Calculated properties

C-doped Σ3 (111)[1-10] symmetric tilt grain boundary in bcc Mo, one solute atom per 0.69 nm²; DFT-r2SCAN (remark: not checked against measurements); surface segregation energy from an interstitial site in bulk Mo, solute at its most stable site on either fracture surface (negative if bound) -1.50 eV
O at the coincidence boundary between Mo (001) and TiN (001), one solute atom per 0.79 nm², matched at 8:9 surface cells, rotated by 45°, TiN strained by -0.7% and -0.7%; DFT-r2SCAN (remark: not checked against measurements; an idealized interface, with no sites tried inside the TiN); energy to move a solute from an interstitial site in bulk Mo to the TiN fracture surface (negative if bound) -2.50 eV
interfacial O in the Mo(110)/Al2O3(0001) coincidence interface (alpha polymorph of Al2O3, Al-terminated), one solute atom per 0.77 nm², matched at 11:4 surface cells, rotated by 7.1°, Al2O3 strained by 2.4% and -3.9%; DFT-r2SCAN (remark: not checked against measurements; an idealized interface, with no sites tried inside the Al2O3; the cell's two interfaces act on each other across the thin layer); energy to move a solute from an interstitial site in bulk Mo to the Al2O3 fracture surface (negative if bound) 1.00 eV
N at the coincidence interface of Mo(110) with N-terminated WC-type TaN(0001), one solute atom per 1.05 nm², matched at 15:14 surface cells, rotated by 0.4°, TaN strained by 1.4% and -0.7%; DFT-r2SCAN (remark: not checked against measurements; an idealized interface, with no sites tried inside the TaN; the fracture surfaces are metastable); energy to move a solute from an interstitial site in bulk Mo to the TaN fracture surface (negative if bound) 0.37 eV
H at the coincidence boundary between Mo (110) and Ru (0001), one solute atom per 1.05 nm², matched at 15:16 surface cells, rotated by 24.7°, Ru strained by 3% and 0.9%; DFT-r2SCAN (remark: not checked against measurements; an idealized interface, with no sites tried inside the Ru); free-surface segregation energy from an interstitial site in bulk Mo (negative if bound) (solute on the Ru fracture surface) -1.28 eV
B at the Mo/β-Si3N4 coincidence phase boundary, (110) plane of Mo against (0001) plane of β-Si3N4, one solute atom per 1.05 nm², matched at 15:2 surface cells, rotated by 19.5°, Si3N4 strained by 3.6% and 1.5%; DFT-r2SCAN (remark: not checked against measurements; an idealized interface, with no sites tried inside the Si3N4; the fracture surfaces are metastable); energy to move a solute from an interstitial site in bulk Mo to the Mo fracture surface (negative if bound) -1.72 eV
B at the coincidence interface of Mo(110) with Si-terminated 3C-SiC(111), one solute atom per 0.84 nm², matched at 6:5 surface cells, rotated by 19.5°, SiC strained by 2.3% and 0.2%; DFT-r2SCAN (remark: not checked against measurements; an idealized interface, with no sites tried inside the SiC); energy to move a solute from an interstitial site in bulk Mo to the Mo fracture surface (negative if bound) -2.69 eV
H at the coincidence interface of Mo(110) with Ti(0001), one solute atom per 1.05 nm², matched at 15:14 surface cells, rotated by 0.4°, Ti strained by 1.4% and -0.6%; DFT-r2SCAN (remark: not checked against measurements; an idealized interface, with no sites tried inside the Ti; the partner has distorted; the host has moments that may be an artifact); free-surface segregation energy from an interstitial site in bulk Mo (negative if bound) (solute on the Ti fracture surface) -1.79 eV
B at the coincidence interface of Mo(110) with bcc Ta(110), one solute atom per 0.63 nm², matched at 9:8 surface cells, rotated by 19.5°, Ta strained by 1.1% and 1.1%; DFT-r2SCAN (remark: not checked against measurements; an idealized interface, with no sites tried inside the Ta; an atom of the conductor has entered the other material); energy to move a solute from an interstitial site in bulk Mo to the Mo fracture surface (negative if bound) -2.61 eV